Fe3Ga in Pm-3m, lattice fixed to that of Fe3Si
functional: PBE
density of states within about 0.2 eV of the Fermi energy: 0.541 states/eV per atom
average Fermi velocity: 2.758 10⁵ m/s
DOS spin polarization near E_F: 0.12 %
largest local magnetic moment (spin contribution): 2.285 μB
expt.: unstrained Fe3Ga (Fm-3m): ordered moment 2.18 μB (for Fe, 298 K, site D)